Calculated properties

## AgCu2 (space group P-3m1), (10-10)-oriented surface, t_film = 4.7 Å
r²SCAN results
calculated band gap: 0.00 eV